Computed values

| Formula | Symmetry | System | Method | Remark | Adsorption energy ΔE_ads of H₂ dissociated into neighboring fragments, calculated with r2SCAN [eV] |
|---|---|---|---|---|---|
| MnHfO₃(0001) surface | R-3 | - | DFT-r2SCAN | on (0001), next to Mn and O | 0.73 |
| Y₅Ru₂Rh₂(001) surface | I4/mmm | - | DFT-r2SCAN | on (001), next to Ru and Y | -1.30 |
| Mg₉NiAg₆(110) surface | Pm-3m | - | DFT-r2SCAN | on the Mg5NiAg2 side of (110), next to Ni | -1.19 |
| LiRuGaSn(111) surface | F-43m | - | DFT-r2SCAN | on the second side of (111), next to Ru | -0.75 |
| KSbO3-type La₃Ir₃O₁₁(110) surface | - | - | DFT-r2SCAN | on the O side of (110), next to Ir and O | -2.09 |
| holmium(III) sulfide(01-12) surface | R-3c | - | DFT-r2SCAN | on (01−12), next to Ho and S | 1.13 |
| CaPdAs(116) surface | I4₁md | - | DFT-r2SCAN | on the Pd side of (116), next to Ca and Pd | -0.45 |
| Sc₆Al₂N(111) surface | Fm-3m | - | DFT-r2SCAN | on (111), next to Al and Sc | -1.69 |
| Dy₂Mg₂NiCuBi₄(10-116) surface | R3m | - | DFT-r2SCAN | on the first side of (1 0 −1 16), next to Dy and Ni | -0.72 |
| La5InSe4 | I4/m | (310) surface | DFT-r2SCAN | on (310), nearest to In | -0.51 |
| ThCoGe₂(061) surface | Cmcm | - | DFT-r2SCAN | on (061), next to Co | -0.15 |
| Ti₂GeSi₃(113) surface | Amm2 | - | DFT-r2SCAN | on the second side of (113), next to Si and Ti | -0.32 |
| FeCoSi₂(211) surface | Fm-3m | - | DFT-r2SCAN | on (211), next to Co and Si | -0.46 |
| Ba₈Bi₂O₁₁(001) surface | P-1 | - | DFT-r2SCAN | on (001), next to Ba, Bi and O | -0.57 |
| La2ThSiTe3 | P212121 | (110) surface | DFT-r2SCAN | on (110), next to La and Si | -0.88 |
| Ba13W10O39 | R-3m | (0001) surface | DFT-r2SCAN | on (0001), next to O | 2.06 |